Simulation summary

| crystal | space group | case | theory | remark | result |
|---|---|---|---|---|---|
| InTe | P$\bar{6}$m2, hexagonal | (0001)-plane biaxial strain: +1.5% | PBE+D3(BJ) | - | lattice strain perpendicular to the (0001) planes -1.332 % |
| TiZrTaSe6 | - | sheet, on the lattice of HfZrTaSe6 | PBE | doubtful | DOS within ~0.2 eV of E$_{F}$ 0.508 states/eV per atom |
| ZrTiVN$_{3}$ | P3m1, trigonal | (11$\bar{2}$0)-plane biaxial strain: -3% | PBEsol | - | lattice parameter a 2.989 Å; c-axis length 7.156 Å; ρ$_{calc}$ 6.777 g/cm3; avg. NN distance r$_{NN}$ 2.051 Å; shortest Ti–neighbor distance in the first coordination shell 2.037 Å; longest Ti–neighbour distance in the first coordination sphere 2.136 Å |
| GeSb$_{2}$S$_{4}$ | R$\bar{3}$m, rhombohedral | (0001)-plane biaxial strain: -1% | r²SCAN | - | DOS within ~0.2 eV of E$_{F}$ 0.333 states/eV per atom |
| LaYO$_{3}$ | P$\bar{3}$m1, trigonal | (10$\bar{1}$0)-plane biaxial strain: +1% | r²SCAN | - | lowest optical phonon frequency at Γ (imaginary shown as negative) 68.31 cm^-1 |
| Cu4AlGa3O8 | P-3m1 | +2.4% biaxial strain in the (0001) plane | PBE | - | strain energy per atom 9.843 meV atom⁻¹; mean in-plane normal stress in the tension-positive convention 5.948 GPa |
| CaZrSb$_{2}$ | R$\bar{3}$m, rhombohedral | - | BLYP | - | DOS within ~0.2 eV of E$_{F}$ 0.235 states/eV per atom; ⟨v$_{F}$⟩ 5.037 10⁵ m/s; VRH shear modulus G 28.56 GPa; Young's modulus (Voigt–Reuss–Hill average) 72.03 GPa; C$_{11}$ 87.64 GPa; C$_{12}$ 27.47 GPa |
| Zn$_{3}$Bi$_{2}$ | Pn$\bar{3}$m, cubic | - | PBEsol | - | volume 26.9 A^3/atom |